Compound	Space group	Case	Method	Substitution energy [eV]
Sc2Ge3S3Te3	R3m, no. 160	Mg on the Sc site (Mg_Sc) (3-fold site), 1 in every 6 substituted	rVV10	0.70